At the HSE06 level, a random solid solution of Ge₀.₃₇₃Si₀.₆₂₇ in Fd3̄m shows a bandgap calculated with spin–orbit coupling (SOC) of 1.03 eV and a computed bowing constant of the band gap of 0.16 eV.